Computed values

[transition-state theory with Eckart tunneling on r²SCAN-D4//ωB97X-D3(BJ)] gas-phase reaction Si(CH3)3(NHSi(CH3)3) + Si(CH3)(OSiH3)3 → Si(CH3)4 + Si(CH3)3(NHSi(OSiH3)3), second reactant: a molecular model of a methyl; surface modeled: a low-k organosilicate (remark: not checked against measurements): log₁₀ of the rate coefficient in cm³ molecule⁻¹ s⁻¹ at 100 °C in the high-pressure limit = -53.0, log₁₀ of the rate coefficient in cm³ molecule⁻¹ s⁻¹ at 200 °C in the high-pressure limit = -45.8, log₁₀ of the rate coefficient in cm³ molecule⁻¹ s⁻¹ at 300 °C in the high-pressure limit = -41.1, log₁₀ of the rate coefficient in cm³ molecule⁻¹ s⁻¹ at 400 °C in the high-pressure limit = -37.7
[transition-state theory with Eckart tunneling on CCSD(T)//ωB97X-D3(BJ)] gas-phase reaction BF3 + HCl → BClF2 + HF (remark: the same calculation in ωB97M-V missed its lab check on rates): log₁₀ of the rate coefficient in cm³ molecule⁻¹ s⁻¹ at 100 °C in the high-pressure limit = -30.2, log₁₀ of the rate coefficient in cm³ molecule⁻¹ s⁻¹ at 200 °C in the high-pressure limit = -26.5, log₁₀ of the rate coefficient in cm³ molecule⁻¹ s⁻¹ at 300 °C in the high-pressure limit = -24.1, log₁₀ of the rate coefficient in cm³ molecule⁻¹ s⁻¹ at 400 °C in the high-pressure limit = -22.3
[transition-state theory with Eckart tunneling on r²SCAN-D4//ωB97X-D3(BJ)] the gas-phase reaction Hf(CH3)2Cp2 + cyclo[OSiH2OSiH2] → Hf(OSiH2OSiH2CH3)(CH3)Cp2, second reactant: a molecular model of a siloxane ring of two Si; surface modeled: silica (remark: not checked against measurements; overstated, as the saddle lies below the reactants): log₁₀ of the rate coefficient in cm³ molecule⁻¹ s⁻¹ at 100 °C in the high-pressure limit = -18.3, log₁₀ of the rate coefficient in cm³ molecule⁻¹ s⁻¹ at 200 °C in the high-pressure limit = -17.9, log₁₀ of the rate coefficient in cm³ molecule⁻¹ s⁻¹ at 300 °C in the high-pressure limit = -17.7, log₁₀ of the rate coefficient in cm³ molecule⁻¹ s⁻¹ at 400 °C in the high-pressure limit = -17.4
[transition-state theory with Eckart tunneling on r²SCAN-D4//ωB97X-D3(BJ)] the gas-phase insertion MoOCl3 + SiCl2 → MoO(SiCl3)Cl2 (remark: the same calculation in ωB97M-V missed its lab check on rates; in ωB97M-V at 300 °C it's limited by collisions, so only an upper bound; overstated, as the saddle lies below the reactants; may be far slower at low pressure): log₁₀ of the rate coefficient in cm³ molecule⁻¹ s⁻¹ at 100 °C in the high-pressure limit = -9.6, log₁₀ of the rate coefficient in cm³ molecule⁻¹ s⁻¹ at 200 °C in the high-pressure limit = -9.5, log₁₀ of the rate coefficient in cm³ molecule⁻¹ s⁻¹ at 300 °C in the high-pressure limit = -9.5, log₁₀ of the rate coefficient in cm³ molecule⁻¹ s⁻¹ at 400 °C in the high-pressure limit = -9.4
[transition-state theory with Eckart tunneling on PW6B95-D3(BJ)//ωB97X-D3(BJ)] the gas-phase ligand exchange HfI4 + Al(CH3)3 → Hf(CH3)I3 + Al(CH3)2I (remark: not checked against measurements; a lower saddle may exist; one step's saddle wasn't found in DFT; overstated, as the saddle lies below the reactants): log₁₀ of the rate coefficient in cm³ molecule⁻¹ s⁻¹ at 100 °C in the high-pressure limit = -15.0, log₁₀ of the rate coefficient in cm³ molecule⁻¹ s⁻¹ at 200 °C in the high-pressure limit = -14.9, log₁₀ of the rate coefficient in cm³ molecule⁻¹ s⁻¹ at 300 °C in the high-pressure limit = -14.7, log₁₀ of the rate coefficient in cm³ molecule⁻¹ s⁻¹ at 400 °C in the high-pressure limit = -14.6
[transition-state theory with Eckart tunneling on r²SCAN-D4//ωB97X-D3(BJ)] gas-phase oxidative addition MoCp2 + SiH2Cl2 → Mo(SiH2Cl)Cp2Cl (remark: the same calculation in ωB97M-V missed its lab check on rates; needs a change of spin, so may be far slower; overstated, as the saddle lies below the reactants; may be far slower at low pressure): log10 of the high-pressure rate constant k∞ (cm³ molecule⁻¹ s⁻¹) on the triplet potential energy surface at T = 100 °C = -13.6, log10 of the high-pressure rate constant k∞ (cm³ molecule⁻¹ s⁻¹) on the triplet potential energy surface at T = 200 °C = -13.9, log10 of the high-pressure rate constant k∞ (cm³ molecule⁻¹ s⁻¹) on the triplet potential energy surface at T = 300 °C = -14.1, log10 of the high-pressure rate constant k∞ (cm³ molecule⁻¹ s⁻¹) on the triplet potential energy surface at T = 400 °C = -14.2
[transition-state theory with Eckart tunneling on PBE0-D3(BJ)//ωB97X-D3(BJ)] the gas-phase addition MoO2Cl2 + HI → MoO(OH)Cl2I (remark: not checked against measurements; may be far slower at low pressure): log₁₀ of the rate coefficient in cm³ molecule⁻¹ s⁻¹ at 100 °C in the high-pressure limit = -20.6, log₁₀ of the rate coefficient in cm³ molecule⁻¹ s⁻¹ at 200 °C in the high-pressure limit = -19.2, log₁₀ of the rate coefficient in cm³ molecule⁻¹ s⁻¹ at 300 °C in the high-pressure limit = -18.2, log₁₀ of the rate coefficient in cm³ molecule⁻¹ s⁻¹ at 400 °C in the high-pressure limit = -17.4
[transition-state theory with Eckart tunneling on ωB97M-V//ωB97X-D3(BJ)] gas-phase reaction CoCp(CO) + cyclo[NHSiH2NHSiH2] → CoH(cyclo[NSiH2NHSiH2])Cp(CO), second reactant: a molecular model of a silazane ring of two Si; surface modeled: silicon nitride (remark: not checked against measurements; a structure keeps a stray imaginary mode; needs a change of spin, so may be far slower): singlet-channel log₁₀[k∞(100 °C)/(cm³ molecule⁻¹ s⁻¹)] = -27.4, singlet-channel log₁₀[k∞(200 °C)/(cm³ molecule⁻¹ s⁻¹)] = -25.1, singlet-channel log₁₀[k∞(300 °C)/(cm³ molecule⁻¹ s⁻¹)] = -23.5, singlet-channel log₁₀[k∞(400 °C)/(cm³ molecule⁻¹ s⁻¹)] = -22.3
[transition-state theory with Eckart tunneling on ωB97M-V//ωB97X-D3(BJ)] TaCl5 + Al(N(CH3)2)3 → Ta(N(CH3)2)Cl4 + Al(N(CH3)2)2Cl (ligand exchange, gas phase) (remark: not checked against measurements; in ωB97M-V at 300 °C it's limited by collisions, so only an upper bound; a lower saddle may exist; overstated, as the saddle lies below the reactants; the pair may be trapped as a complex): log₁₀ of the rate coefficient in cm³ molecule⁻¹ s⁻¹ at 100 °C in the high-pressure limit = -9.7, log₁₀ of the rate coefficient in cm³ molecule⁻¹ s⁻¹ at 200 °C in the high-pressure limit = -9.6, log₁₀ of the rate coefficient in cm³ molecule⁻¹ s⁻¹ at 300 °C in the high-pressure limit = -9.8, log₁₀ of the rate coefficient in cm³ molecule⁻¹ s⁻¹ at 400 °C in the high-pressure limit = -10.4
[transition-state theory with Eckart tunneling on ωB97M-V//ωB97X-D3(BJ)] gas-phase reaction MoF6 + HI → MoF5I + HF (remark: this method missed its lab check on rates): log₁₀ of the rate coefficient in cm³ molecule⁻¹ s⁻¹ at 100 °C in the high-pressure limit = -28.2, log₁₀ of the rate coefficient in cm³ molecule⁻¹ s⁻¹ at 200 °C in the high-pressure limit = -25.0, log₁₀ of the rate coefficient in cm³ molecule⁻¹ s⁻¹ at 300 °C in the high-pressure limit = -22.8, log₁₀ of the rate coefficient in cm³ molecule⁻¹ s⁻¹ at 400 °C in the high-pressure limit = -21.2
[transition-state theory with Eckart tunneling on r²SCAN-D4//ωB97X-D3(BJ)] homogeneous gas reaction TaF5 + SiCl3 → TaF4 + SiCl3F (abstraction route) (remark: not checked against measurements; a lower saddle may exist; strong spin-orbit coupling is left out): log₁₀ of the rate coefficient in cm³ molecule⁻¹ s⁻¹ at 100 °C in the high-pressure limit = -16.6, log₁₀ of the rate coefficient in cm³ molecule⁻¹ s⁻¹ at 200 °C in the high-pressure limit = -16.3, log₁₀ of the rate coefficient in cm³ molecule⁻¹ s⁻¹ at 300 °C in the high-pressure limit = -16.1, log₁₀ of the rate coefficient in cm³ molecule⁻¹ s⁻¹ at 400 °C in the high-pressure limit = -15.9
[transition-state theory with Eckart tunneling on PW6B95-D3(BJ)//ωB97X-D3(BJ)] bimolecular gas-phase exchange Zn(CH3)2 + Si2H6 → ZnH(CH3) + CH3SiH2SiH3 (remark: not checked against measurements): log₁₀ of the rate coefficient in cm³ molecule⁻¹ s⁻¹ at 100 °C in the high-pressure limit = -32.8, log₁₀ of the rate coefficient in cm³ molecule⁻¹ s⁻¹ at 200 °C in the high-pressure limit = -28.8, log₁₀ of the rate coefficient in cm³ molecule⁻¹ s⁻¹ at 300 °C in the high-pressure limit = -26.2, log₁₀ of the rate coefficient in cm³ molecule⁻¹ s⁻¹ at 400 °C in the high-pressure limit = -24.3